First-principles data

When Cu3AgGa2Al2Te8 (space group C2) is calculated with PET-OMAD-S (machine-learned potential), the shear modulus (Hill average) is 19.93 GPa, the Young's modulus (Hill average) is 52.98 GPa, the highest zone-centre vibration of the computed cell is 310.6 cm⁻¹, the energy of mixing from Cu2GaAlTe4 and Ag2GaAlTe4 in the I-42m structure is 3.509 meV/atom, the Poisson's ratio (Hill average) is 0.329 and the longitudinal speed of sound in a polycrystal is 3.717 km/s.

When Ir2Cu3 (space group R-3m, No. 166) is calculated with MACE-MPA-0 (machine-learned potential), the shear modulus (Hill average) is 87.85 GPa, the Young's modulus (Hill average) is 230.6 GPa, the elastic constant C11 is 386.6 GPa, the elastic constant C12 is 161.7 GPa, the elastic constant C13 is 118.0 GPa and the elastic constant C33 is 302.1 GPa.

When Mn2Fe5Co (space group I4mm, No. 107) is calculated with r²SCAN (remark: doubtful), the shear modulus (Hill average) is 47.80 GPa, the Young's modulus (Hill average) is 129.6 GPa, the elastic constant C11 is 208.0 GPa, the elastic constant C12 is 106.7 GPa, the elastic constant C13 is 137.6 GPa and the elastic constant C33 is 171.1 GPa.

When Mg2Cd3S3Se2 (space group R3m, No. 160) is calculated with PET-MAD-S 1.6+D3(BJ) (machine-learned potential), the shear modulus (Hill average) is 17.20 GPa, the Young's modulus (Hill average) is 46.79 GPa, the elastic constant C11 is 83.02 GPa, the elastic constant C12 is 43.83 GPa, the elastic constant C13 is 38.79 GPa and the elastic constant C33 is 94.64 GPa.

When Fe2Co2Ni5Au3 (space group Cm, No. 8) is calculated with EAM (force field), the shear modulus (Hill average) is 41.84 GPa, the Young's modulus (Hill average) is 114.3 GPa, the highest zone-centre vibration of the computed cell is 249.2 cm⁻¹, the energy of mixing from FeCoNi4 and FeCoAu4 in the Amm2 structure is -5.360 meV/atom, the Poisson's ratio (Hill average) is 0.366 and the longitudinal speed of sound in a polycrystal is 4.012 km/s.

When Sc3S2 (space group R-3m, No. 166) is calculated with MACE-MPA-0 (machine-learned potential), the shear modulus (Hill average) is 49.54 GPa, the Young's modulus (Hill average) is 124.0 GPa, the elastic constant C11 is 148.1 GPa, the elastic constant C12 is 32.28 GPa, the elastic constant C13 is 58.21 GPa and the elastic constant C33 is 159.8 GPa.

We ran GGA-PBEsol on BaSrSi (space group Pnma, No. 62) and found that its shear modulus (Hill average) is 16.65 GPa, its Young's modulus (Hill average) is 42.05 GPa, its Poisson's ratio (Hill average) is 0.262, its longitudinal speed of sound in a polycrystal is 3.565 km/s, its transverse speed of sound in a polycrystal is 2.023 km/s and its elastic Debye temperature is 205.9 K.

We ran PET-OMat-S (machine-learned potential) on BaSrLa2N2Se2 (space group Pc) and found that its shear modulus (Hill average) is 20.21 GPa, its Young's modulus (Hill average) is 51.88 GPa, its highest zone-centre vibration of the computed cell is 514.2 cm⁻¹, its energy of mixing from BaLaNSe and SrLaNSe in the Pca21 structure is 10.59 meV/atom, its Poisson's ratio (Hill average) is 0.283 and its longitudinal speed of sound in a polycrystal is 3.699 km/s.

When MgZn3S2TeSe (space group Pm, No. 6) is calculated with SevenNet-0 (machine-learned potential), the shear modulus (Hill average) is 18.04 GPa, the Young's modulus (Hill average) is 48.64 GPa, the highest zone-centre vibration of the computed cell is 307.7 cm⁻¹, the energy of mixing from MgZn3S2Te2 and MgZn3S2Se2 in the Pm structure is -4.843 meV/atom, the Poisson's ratio (Hill average) is 0.348 and the longitudinal speed of sound in a polycrystal is 4.269 km/s.

We ran PET-OMAD-S+D3(BJ) (machine-learned potential) on BeCd4Se5 (space group I-4, No. 82) and found that its shear modulus (Hill average) is 18.68 GPa, its Young's modulus (Hill average) is 50.75 GPa, its elastic constant C11 is 79.18 GPa, its elastic constant C12 is 46.25 GPa, its elastic constant C13 is 52.62 GPa and its elastic constant C33 is 76.28 GPa.

When ZnCd7SeTe7 (space group Pmm2, No. 25) is calculated with Stillinger-Weber (force field), the shear modulus (Hill average) is 21.12 GPa, the Young's modulus (Hill average) is 54.90 GPa, the highest zone-centre vibration of the computed cell is 276.3 cm⁻¹, the energy of mixing from Zn8SeTe7 and Cd8SeTe7 in the Pmm2 structure is 16.06 meV/atom, the Poisson's ratio (Hill average) is 0.300 and the longitudinal speed of sound in a polycrystal is 3.554 km/s.

We ran PET-MAD-S 1.6 (machine-learned potential) on Hf2AgS4 (space group Fd-3m, No. 227) and found that its shear modulus (Hill average) is 21.39 GPa, its Young's modulus (Hill average) is 59.34 GPa, its elastic constant C11 is 106.9 GPa, its elastic constant C12 is 78.07 GPa, its elastic constant C44 is 27.88 GPa and its Poisson's ratio (Hill average) is 0.387.

When Ge5Si3C2 (space group Imm2) is calculated with PET-OMAD-S (machine-learned potential), the shear modulus (Hill average) is 56.50 GPa, the Young's modulus (Hill average) is 143.6 GPa, the Poisson's ratio (Hill average) is 0.271, the Vickers hardness (empirical estimate) is 8.531 GPa, the longitudinal speed of sound in a polycrystal is 6.230 km/s and the transverse speed of sound in a polycrystal is 3.495 km/s.

We ran PET-OMAD-S (machine-learned potential) on Pb5SnS3Se3 (space group P3m1) and found that its shear modulus (Hill average) is 24.31 GPa, its Young's modulus (Hill average) is 63.03 GPa, its elastic constant C11 is 83.25 GPa, its elastic constant C12 is 28.57 GPa, its elastic constant C13 is 43.28 GPa and its elastic constant C33 is 67.28 GPa.

We ran PET-OMAD-S (machine-learned potential) on Hf3RhPd2Al3 (space group P-62m, No. 189) and found that its shear modulus (Hill average) is 49.65 GPa, its Young's modulus (Hill average) is 133.5 GPa, its elastic constant C11 is 213.8 GPa, its elastic constant C12 is 98.68 GPa, its elastic constant C13 is 130.5 GPa and its elastic constant C33 is 151.8 GPa.

We ran PET-OMat-S (machine-learned potential) on SnGe2SiSeS7 (space group P1, No. 1) and found that its shear modulus (Hill average) is 11.16 GPa, its Young's modulus (Hill average) is 27.32 GPa, its highest zone-centre vibration of the computed cell is 519.3 cm⁻¹, its energy of mixing from SnGe2SiSe8 and SnGe2SiS8 in the P2 structure is 6.542 meV/atom, its Poisson's ratio (Hill average) is 0.224 and its longitudinal speed of sound in a polycrystal is 3.199 km/s.